DFT results

MACE-MPA-0 (machine-learned potential) predicts that Hf3Nb2Cr3N8 (Pm) has a lowest optical phonon at the zone centre (negative if imaginary) of 70.29 cm⁻¹.